First-principles data

| Crystal | System | Method | Remark | Result |
|---|---|---|---|---|
| OH-terminated amorphous Al2O3 (7.2 OH nm⁻²) | reaction O-H* + Hf(NMe2)4 → O-Hf(NMe2)3* + HNMe2 (Hf(NMe2)4 = tetrakis(dimethylamido)hafnium) at a full inhibitor layer of aniline (bound by aniline + OH* → C6H6N* + H2O; 4.5 per nm²), 1.11 nm² periodic slab, gas held at 10 Pa | transition-state theory on r2SCAN+rVV10 | not checked against measurements; from a constrained structure, not a true saddle; one patch of a glass that a learned potential made; the slab has a lower form; with estimated vibrations | log10 of the prefactor of the reaction from the adsorbed state in s⁻¹ at 250 °C 9.9; log10 of the rate constant from the adsorbed state in s⁻¹ at 250 °C -86.8 |
| bare Ru(0001) surface | reaction [C6H6N]* + RuCpEt(CO)2 → [C6H6N]Ru(C5H5)Et(CO)* + CO (RuCpEt(CO)2 = dicarbonyl(cyclopentadienyl)(ethyl)ruthenium) at a full inhibitor layer of aniline (bound by aniline → C6H6N* + ½ H2; 1.9 per nm²), 1.57 nm² periodic slab, gas held at 10 Pa | transition-state theory on r2SCAN+rVV10 | not checked against measurements; with estimated vibrations | log10 of the prefactor of the reaction from the adsorbed state in s⁻¹ at 250 °C 13.1; log10 of the rate constant from the adsorbed state in s⁻¹ at 250 °C -12.1 |
| monoclinic ZrO2(-111), hydroxylated (4.5 bridging OH per nm²) | reaction O-[C3H9Si]* + MoCl5 → O-MoCl4* + [C3H9Si]Cl at a full inhibitor layer of (dimethylamino)trimethylsilane (bound by SiMe3(NMe2) + H* → SiC3H9* + C2H7N; 3.0 per nm²), less one molecule per cell,, 1.33 nm² periodic slab, gas held at 10 Pa | transition-state theory on r2SCAN+rVV10 | not checked against measurements; an unconfirmed saddle; other bonds change too; with estimated vibrations | log10 of the prefactor of the reaction from the adsorbed state in s⁻¹ at 400 °C 13.2; log10 of the rate constant from the adsorbed state in s⁻¹ at 400 °C 3.9 |
| OH-terminated amorphous HfO2 (6.7 OH nm⁻²) | reaction [C4H10O3P]H* + MoCl5 → [C4H10O3P]MoCl4* + HCl at a full inhibitor layer of butylphosphonic acid (bound by BuPO3H2 + OH* → PC4H10O3* + H2O; 3.3 per nm²), 1.19 nm² periodic slab, gas held at 10 Pa | transition-state theory on r2SCAN+rVV10 | not checked against measurements; an unconfirmed saddle; one patch of a glass that a learned potential made; with estimated vibrations | log10 of the prefactor of the reaction from the adsorbed state in s⁻¹ at 400 °C 12.2; log10 of the rate constant from the adsorbed state in s⁻¹ at 400 °C 6.5 |
| Cu2O(100) model of the Cu native oxide, with 5.6 bridging OH sites per nm² | reaction HfCl4 → HfCl3* + Cl* (with one of the surface's OH pulled off it and onto the Hf), 1.43 nm² periodic slab, gas held at 10 Pa | transition-state theory on r2SCAN+rVV10 | this method missed its lab check on sticking probabilities; a lower path may exist | log10 of the prefactor of the reaction from the adsorbed state in s⁻¹ at 250 °C 13.2; log10 of the rate constant from the adsorbed state in s⁻¹ at 250 °C 7.7 |
| bare Mo(110) surface | reaction MoO2Cl2 → MoO2Cl* + Cl* at a full inhibitor layer of N,N-dimethylaniline (bound by PhNMe2 → C8H10N* + ½ H2; 2.0 per nm²), less one molecule per cell,, 1.54 nm² periodic slab, gas held at 10 Pa | transition-state theory on r2SCAN+rVV10 | not checked against measurements; a lower path may exist; from a constrained structure, not a true saddle; its electronic state is in doubt; the top may be a constrained point on the way into the layer; with estimated vibrations | log10 of the prefactor of the reaction from the adsorbed state in s⁻¹ at 400 °C 13.9; log10 of the rate constant from the adsorbed state in s⁻¹ at 400 °C -15.6 |
| bare Cu(111) surface | reaction HfI4 → HfI3* + I* at a full inhibitor layer of butanethiol (bound by BuSH → C4H9S* + ½ H2; 6.1 per nm²), less one molecule per cell,, 1.48 nm² periodic slab, gas held at 10 Pa | transition-state theory on r2SCAN+rVV10 | not checked against measurements; from a constrained structure, not a true saddle; includes a rearrangement of the surface; the inhibitors move aside, over an unknown barrier; the top may be a constrained point on the way into the layer; with estimated vibrations | log10 of the prefactor of the reaction from the adsorbed state in s⁻¹ at 250 °C 12.1; log10 of the rate constant from the adsorbed state in s⁻¹ at 250 °C 2.0 |
| bare W(110) surface | reaction Mo(C6H6)2 → Mo(C6H6)* + C6H6* at a full inhibitor layer of acetic acid (bound by AcOH → C2H3O2* + ½ H2; 7.4 per nm²), 1.48 nm² periodic slab, gas held at 10 Pa | transition-state theory on r2SCAN+rVV10 | not checked against measurements; a surface atom is drawn up, over an unknown barrier; from a constrained structure, not a true saddle; includes a rearrangement of the surface; its electronic state is in doubt; the inhibitors move aside, over an unknown barrier; with estimated vibrations | log10 of the prefactor of the reaction from the adsorbed state in s⁻¹ at 250 °C 11.0; log10 of the rate constant from the adsorbed state in s⁻¹ at 250 °C -80.6 |